{"compound": "Ba₂V₅O₉", "space_group": "No. 123", "system": "neutral missing oxygen atom (Va(O)) (site 4 of 4), 32-atom cell", "method": "GGA-PBEsol", "electronic density of states near the Fermi level (within about 0.4 eV) [states/eV per atom]": 0.462, "spin polarisation of the electronic states near the Fermi level [%]": 11.35, "total spin moment ms of the cell [μB]": 1.48, "maximum local spin moment [μB]": 0.380}
{"compound": "Cu₃AsS₄", "space_group": "No. 215", "method": "r2SCAN+D4", "electronic density of states near the Fermi level (within about 0.4 eV) [states/eV per atom]": 0.347}
{"compound": "Pd₃Al", "space_group": "No. 127", "system": "neutral aluminum-on-palladium antisite (Al(Pd)) (12-fold site), 32-atom cell", "method": "HSEsol", "electronic density of states near the Fermi level (within about 0.4 eV) [states/eV per atom]": 0.261}
{"compound": "beta-WB", "space_group": "No. 63", "system": "zirconium substitutional on tungsten (Zr(W)), 1 in 14", "method": "r2SCAN+SOC", "electronic density of states near the Fermi level (within about 0.4 eV) [states/eV per atom]": 0.348}
{"compound": "Nb₂Pt₃S₆Se₄", "space_group": "No. 156", "system": "neutral platinum-on-sulfur antisite (Pt(S)) (site 3 of 6), 45-atom cell", "method": "HSE06+D3(BJ)", "electronic density of states near the Fermi level (within about 0.4 eV) [states/eV per atom]": 0.258}
{"compound": "RhZnBi₄", "space_group": "No. 123", "method": "GGA-PBEsol", "remark": "doubtful", "electronic density of states near the Fermi level (within about 0.4 eV) [states/eV per atom]": 0.379}
{"compound": "Mn₂CoPtNi₈", "space_group": "No. 10", "system": "neutral boron interstitial (Bᵢ), 24-atom cell", "method": "r²SCAN", "electronic density of states near the Fermi level (within about 0.4 eV) [states/eV per atom]": 0.783, "spin polarisation of the electronic states near the Fermi level [%]": -45.72, "total spin moment ms of the cell [μB]": 28.09, "maximum local spin moment [μB]": 3.571}
{"compound": "Nb₅Si₃", "space_group": "No. 69", "system": "gallium substitutional on niobium (Ga(Nb)) (site 1 of 3), 1 in 20", "method": "r²SCAN", "electronic density of states near the Fermi level (within about 0.4 eV) [states/eV per atom]": 0.395}
{"compound": "Ca3Mg7In4", "space_group": "P-1", "system": "neutral Ca-on-Mg antisite (next to 2 Ca, 3 In and 5 Mg), 28-atom cell", "method": "r2SCAN+D3(BJ)+SOC", "electronic density of states near the Fermi level (within about 0.4 eV) [states/eV per atom]": 0.462}
{"compound": "SrMo₁₅", "space_group": "No. 166", "system": "far pair", "method": "HSE", "electronic density of states near the Fermi level (within about 0.4 eV) [states/eV per atom]": 0.509}
{"compound": "Hf₂Fe₃Pt", "space_group": "No. 194", "system": "ruthenium substitutional on iron (Ru(Fe)), 1 in 18", "method": "GGA-PBEsol", "remark": "doubtful", "electronic density of states near the Fermi level (within about 0.4 eV) [states/eV per atom]": 0.954, "spin polarisation of the electronic states near the Fermi level [%]": -1.34, "total spin moment ms of the cell [μB]": 1.159, "maximum local spin moment [μB]": 1.667}
{"compound": "ZrCu4Al", "space_group": "F-43m", "system": "Sn substituting for Al, 1 in 4", "method": "HSE", "electronic density of states near the Fermi level (within about 0.4 eV) [states/eV per atom]": 0.502}